Formula, Space group, System, Functional, "r2SCAN E_ads(CH4, molecular) [eV]"
CuGeAsS, "Pca2_1, orthorhombic", (010) facet, DFT (r2SCAN), -0.09